First-principles data

In2O3(111) (bixbyite, fluorinated, bridging F at 3.4 nm⁻²), surface In atom (bonded to 5 O, and to 2 O of the adsorbate; 1.5 Å below the adsorbate-free surface's top heavy atom) beside reacted hexafluoroacetylacetone (enol) (split into C5HF6O2 (on In) and H (on O)), at a coverage of 0.56/nm² / r2SCAN on r2SCAN+rVV10 geometries (remark: other products may be lower) / In Bader charge (ground state): 1.99 e / Q_Bader of In (final state, incl. core-hole charge): 2.41 e